a regular Al-O bond near the interface of orthorhombic Hf0.5Zr0.5O2(100) on amorphous Al2O3 (1.1 Å into the amorphous Al2O3 from interface 1, total charge 0, reaction: Al-O + H2 → Al-H + H-O) was studied in r²SCAN (remark: one path at one site in one model; an end point may not be fully relaxed; not checked against measurements), where its IS energy referenced to the separated reactants, neutral site and gas-phase H<sub>2</sub> equals 1.90 eV, its apparent reaction barrier measured from the isolated neutral site and gaseous H<sub>2</sub> equals 2.61 eV and its ΔE<sub>FS</sub> vs. neutral site + H<sub>2</sub>(g) equals 2.22 eV.
an unbroken, regular In-O bond in the vicinity of the a-SiO<sub>2</sub>-on-a-InGaZnO<sub>4</sub> interface (model no. 2) (0.4 Å into the amorphous SiO2 from interface 1, total charge 0, reaction: among the atoms of In-O + H2, a step that breaks H-H and forms In-H and O-H) was studied in HISS (remark: one path at one site in one model; not checked against measurements), where its IS energy referenced to the separated reactants, neutral site and gas-phase H<sub>2</sub> equals 0.14 eV and its ΔE<sub>FS</sub> vs. neutral site + H<sub>2</sub>(g) equals 1.43 eV.
Within RPBE, an ordinary bond between two As atoms in the near-interface region of Al<sub>2</sub>O<sub>3</sub> on (001)-oriented, As-terminated GaAs (1.0 Å into the GaAs from interface 1, the upper As-terminated (001) face of GaAs against Al2O3, total charge 0, reaction: As-As + H2 → As-H + H-As) (remark: one path at one site in one model; not checked against measurements) is found to have an IS energy referenced to the separated reactants, neutral site and gas-phase H<sub>2</sub> of 0.45 eV, an apparent reaction barrier measured from the isolated neutral site and gaseous H<sub>2</sub> of 1.78 eV and a ΔE<sub>FS</sub> vs. neutral site + H<sub>2</sub>(g) of 0.99 eV.
an O vacancy near the interface of amorphous Al2O3 on amorphous InGaZnO4 (0.4 Å into the amorphous Al2O3 from interface 2, total charge 0, reaction: the O vacancy + H2 → 2 H on its cations) was studied in r²SCAN (remark: one path at one site in one model; the H2 is bound to the site; the start is hardly a minimum; not checked against measurements), where its IS energy referenced to the separated reactants, neutral site and gas-phase H<sub>2</sub> equals 1.31 eV.
a regular Ga-O bond near the interface of amorphous SiO2 on β-Ga2O3(-201) (0.0 Å into the β-Ga2O3 from interface 1, total charge 0, reaction: Ga-O + H2 → Ga-H + H-O) was studied in r²SCAN (remark: one path at one site in one model; the bonds that change differ from those named; not checked against measurements), where its IS energy referenced to the separated reactants, neutral site and gas-phase H<sub>2</sub> equals 0.66 eV, its apparent reaction barrier measured from the isolated neutral site and gaseous H<sub>2</sub> equals 0.71 eV and its ΔE<sub>FS</sub> vs. neutral site + H<sub>2</sub>(g) equals -0.28 eV.
Within HSE06, a regular Si-O bond near the interface of SiO2 on Si0.75Ge0.25(001) strained to Si (0.8 Å into the amorphous SiO2 from interface 1, total charge 0, reaction: Si-O + H2 → Si-H + H-O) (remark: one path at one site in one model; not checked against measurements) is found to have an IS energy referenced to the separated reactants, neutral site and gas-phase H<sub>2</sub> of 0.03 eV, an apparent reaction barrier measured from the isolated neutral site and gaseous H<sub>2</sub> of 3.02 eV and a ΔE<sub>FS</sub> vs. neutral site + H<sub>2</sub>(g) of 2.31 eV.
Within HSE06, an O vacancy near the interface of Al2O3 on GaN(0001) (1.1 Å into the amorphous Al2O3 from interface 1, the Ga face, (0001), of GaN against Al2O3, total charge 0, reaction: the O vacancy + H2 → 2 H on its cations) (remark: one path at one site in one model; not checked against measurements) is found to have an IS energy referenced to the separated reactants, neutral site and gas-phase H<sub>2</sub> of 0.86 eV, an apparent reaction barrier measured from the isolated neutral site and gaseous H<sub>2</sub> of 1.26 eV and a ΔE<sub>FS</sub> vs. neutral site + H<sub>2</sub>(g) of -0.65 eV.
a regular Si-O bond near the interface of Al2O3 on Si(001) (0.0 Å into the Si from interface 1, the upper (001) face of Si against Al2O3, total charge 0, reaction: Si-O + H2 → Si-H + H-O) was studied in r²SCAN+rVV10 (remark: one path at one site in one model; not checked against measurements), where its IS energy referenced to the separated reactants, neutral site and gas-phase H<sub>2</sub> equals 0.02 eV, its apparent reaction barrier measured from the isolated neutral site and gaseous H<sub>2</sub> equals 2.40 eV and its ΔE<sub>FS</sub> vs. neutral site + H<sub>2</sub>(g) equals 1.87 eV.
an O vacancy near the interface of a-Al<sub>2</sub>O<sub>3</sub> on In<sub>2</sub>O<sub>3</sub>(001) in the bixbyite (Ia-3) structure (0.1 Å into the bixbyite In2O3 from interface 2, total charge 0, reaction: the O vacancy + H2 → 2 H on its cations) was studied in r²SCAN+rVV10 (remark: one path at one site in one model; may include a change elsewhere in the stack; not checked against measurements), where its IS energy referenced to the separated reactants, neutral site and gas-phase H<sub>2</sub> equals 0.82 eV and its ΔE<sub>FS</sub> vs. neutral site + H<sub>2</sub>(g) equals 0.07 eV.
Within HISS, near-interface O vacancy in GeO<sub>2</sub>/Ge(001) (1.9 Å into the amorphous GeO2 from interface 1, total charge 0, reaction: Ge-Ge + H2 → Ge-H + H-Ge) (remark: one path at one site in one model; may include a change elsewhere in the stack; not checked against measurements) is found to have an IS energy referenced to the separated reactants, neutral site and gas-phase H<sub>2</sub> of 0.18 eV, an apparent reaction barrier measured from the isolated neutral site and gaseous H<sub>2</sub> of 2.74 eV and a ΔE<sub>FS</sub> vs. neutral site + H<sub>2</sub>(g) of 0.54 eV.
O vacancy near the amorphous HfO<sub>2</sub>/amorphous InGaZn<sub>4</sub>O<sub>7</sub> interface (1.0 Å into the amorphous HfO2 from interface 1, total charge 0, reaction: the O vacancy + H2 → 2 H on its cations) was studied in HISS (remark: one path at one site in one model; not checked against measurements), where its IS energy referenced to the separated reactants, neutral site and gas-phase H<sub>2</sub> equals 0.44 eV, its apparent reaction barrier measured from the isolated neutral site and gaseous H<sub>2</sub> equals 0.64 eV and its ΔE<sub>FS</sub> vs. neutral site + H<sub>2</sub>(g) equals -1.29 eV.
Within r²SCAN, O vacancy near the amorphous Al<sub>2</sub>O<sub>3</sub>/amorphous SiO<sub>2</sub> interface (6.1 Å into the amorphous SiO2 from interface 1, total charge 0, reaction: among the atoms of Si-Si + H2, a step that breaks H-H and forms Si-H and Si-H) (remark: one path at one site in one model; may include a change elsewhere in the stack; not checked against measurements) is found to have an IS energy referenced to the separated reactants, neutral site and gas-phase H<sub>2</sub> of -0.04 eV and a ΔE<sub>FS</sub> vs. neutral site + H<sub>2</sub>(g) of -2.99 eV.